Calculated properties

[DFT (PBEsol)] Cu4S3O, sheet (remark: doubtful: the cell and its end members may not have kept one structure): E_mix (reference: CuO and CuS sheets of the same type) = 46.16 meV per atom
[MACE-MPA-0 (machine-learned potential)] Cu4SO3, two-dimensional structure (remark: doubtful: the cell and its end members may not have kept one structure): E_mix (reference: CuO and CuS sheets of the same type) = 89.96 meV per atom